When orthorhombic Co₄Eu₂AsP₃ (Amm2) is calculated with PBEsol, the polycrystalline shear wave velocity is 3.077 km s⁻¹ and the elastic Debye temperature θD is 415.2 K.